{"compound": "Pb3VPO8", "space_group": "No. 160", "method": "LDA", "electron effective mass m* [m₀]": 1.10}
{"compound": "Y2Sc3InN6", "space_group": "No. 156", "method": "PBEsol", "electron effective mass m* [m₀]": 0.31}
{"compound": "Hf2TiGeO8", "space_group": "No. 3", "system": "-1.5% uniaxial strain along [001]", "method": "r2SCAN", "remark": "doubtful", "electron effective mass m* [m₀]": 1.24}
{"compound": "AlVO4", "space_group": "No. 119", "system": "+1% biaxial strain in the (100) plane, other dimensions held", "method": "PBEsol", "remark": "doubtful", "electron effective mass m* [m₀]": 0.43}